When NbNi3 (P63/mmc) is calculated with DFT-r2SCAN, the volumetric mass density is 9.28 g/cm³, the ΔE vs. competing phases is 16 meV atom⁻¹, the cohesive energy is 5.36 eV atom⁻¹ and the total DOS at the Fermi energy is 0.54 per eV per atom.